CaBaLi2As2 in P-3m1 | RS-DDH | calculated electronic band gap: 1.3 eV
TlSiP in R3m | MACE-MPA-0 (machine-learned potential) | shear modulus (VRH average): 19.61 GPa | VRH-averaged elastic modulus E: 53.08 GPa | second-order elastic constant C11: 83.17 GPa | second-order elastic constant C12: 42.73 GPa | second-order elastic constant C13: 43.65 GPa | second-order elastic constant C33: 124.7 GPa
Ru2WTi in Cmcm | DFT-LDA | electronic DOS in a window of about ±0.2 eV centered on the Fermi energy: 0.959 states/eV per atom
Tl2SiSe3 in P-1, -2.4% biaxial strain in the (001) plane | HSE | distance from Si to its farthest first-shell neighbor: 2.321 Å | out-of-plane strain normal to (001): 1.308 %